Calculated properties

r2SCAN meta-GGA gives AlLuF6 in P21/c an electronic permittivity of 1.96, a lowest optical vibration at Γ of 53 cm⁻¹ and a highest vibration at Γ, with the longitudinal shift of 713 cm⁻¹.

r2SCAN meta-GGA predicts that BaZn2O3 in Cmc21 has an electronic permittivity of 3.99, a lowest optical vibration at Γ of 63 cm⁻¹, a highest vibration at Γ, with the longitudinal shift of 584 cm⁻¹ and a mean frequency of the polar vibrations of 170 cm⁻¹.

r2SCAN meta-GGA predicts that Pb5Tl2F12 in I4/mmm has an electronic permittivity of 3.46.

r2SCAN meta-GGA predicts that ThNa2Sb2 in P-3m1 has an electronic permittivity of 10.30.

r2SCAN meta-GGA predicts that GeSi2O6 in C2 has an electronic permittivity of 2.54, a lowest optical vibration at Γ of 127 cm⁻¹ and a highest vibration at Γ, with the longitudinal shift of 1197 cm⁻¹.

r2SCAN meta-GGA predicts that LiKO in P63/mmc has an electronic permittivity of 2.91, a lowest optical vibration at Γ of 102 cm⁻¹, a highest vibration at Γ, with the longitudinal shift of 593 cm⁻¹, a lowest polar vibration of 169 cm⁻¹ and a static birefringence of 0.87.

r2SCAN meta-GGA predicts that ErTlP2Se6 in P21 has an electronic permittivity of 7.55.

r2SCAN meta-GGA gives OsSi4P4 in P1 an electronic permittivity of 13.16, a lowest optical vibration at Γ of 189 cm⁻¹ and a highest vibration at Γ, with the longitudinal shift of 540 cm⁻¹.

r2SCAN meta-GGA predicts that SrS4O13 in C2/c has an electronic permittivity of 2.26.

r2SCAN meta-GGA predicts that Be(BF4)F in Cc has an electronic permittivity of 1.81.

r2SCAN meta-GGA gives tantalum oxydichloride in C2/m an electronic permittivity of 4.74.

r2SCAN meta-GGA gives ordered Ba0.5Sr0.5TiN2 in P4mm an electronic permittivity of 7.46, a lowest optical vibration at Γ of 95 cm⁻¹, a highest vibration at Γ, with the longitudinal shift of 836 cm⁻¹ and a mean frequency of the polar vibrations of 169 cm⁻¹.

r2SCAN meta-GGA gives ZnNa2GeO4 in Pc an electronic permittivity of 2.88, a lowest optical vibration at Γ of 99 cm⁻¹, a highest vibration at Γ, with the longitudinal shift of 796 cm⁻¹ and a mean frequency of the polar vibrations of 295 cm⁻¹.

r2SCAN meta-GGA predicts that strontium fluoride iodide in P63/mmc has an electronic permittivity of 3.40, a lowest optical vibration of 55 cm⁻¹ and a top vibration frequency of 318 cm⁻¹.

r2SCAN meta-GGA gives CsH2F3 in C2 an electronic permittivity of 1.87, a lowest optical vibration at Γ of 50 cm⁻¹, a highest vibration at Γ, with the longitudinal shift of 2691 cm⁻¹ and a mean frequency of the polar vibrations of 87 cm⁻¹.

r2SCAN meta-GGA gives WNbRbO6 in Imma an electronic permittivity of 5.03, a lowest optical vibration at Γ of -169 cm⁻¹ and a highest vibration at Γ, with the longitudinal shift of 957 cm⁻¹.

r2SCAN meta-GGA gives Nb2ZrO6F2 in Cm an electronic permittivity of 4.57.

r2SCAN+U predicts that lithium cobaltate in R3m has an electronic permittivity of 5.20, a lowest optical vibration of 184 cm⁻¹, a highest vibration at Γ, with the longitudinal shift of 710 cm⁻¹ and a frequency of Li in step with its own copies of 311 cm⁻¹.

r2SCAN meta-GGA gives Pb2RuC6N6 in P-3 an electronic permittivity of 3.95.

r2SCAN meta-GGA predicts that PdGe2Se4 in P2/m has an electronic permittivity of 8.89.

HSE06 hybrid DFT gives barium diazide in C2/m an electronic permittivity of 2.61, a lowest optical vibration at Γ of 99 cm⁻¹ and a highest vibration at Γ, with the longitudinal shift of 2316 cm⁻¹.

r2SCAN meta-GGA gives TlSbS2 in C2/c an electronic permittivity of 9.17. In experiments on TlSbS2 (P-1), the electronic permittivity is 10.732 (300 K, refractive index dispersion).

r2SCAN meta-GGA predicts that Na3BN2 in I4/mmm has an electronic permittivity of 3.03, a lowest optical vibration at Γ of 75 cm⁻¹, a highest vibration at Γ, with the longitudinal shift of 1785 cm⁻¹ and a mean frequency of the polar vibrations of 89 cm⁻¹.

r2SCAN meta-GGA gives Na2ZrCl6 in P21/c an electronic permittivity of 3.02.